First-principles data

Nb2C (niobium hemicarbide) [Fd-3m, no. 227] / PET-OMAD-S (machine-learned potential) (remark: doubtful: the cell is unstable against strain in DFT) / single-crystal elastic constant C11: 152.9 GPa / single-crystal elastic constant C12: 192.1 GPa / single-crystal elastic constant C44: 71.13 GPa
AgPtMnGe [F-43m, no. 216] / PET-OMat-S (machine-learned potential) / single-crystal elastic constant C11: 104.0 GPa / single-crystal elastic constant C12: 110.9 GPa / single-crystal elastic constant C44: 44.14 GPa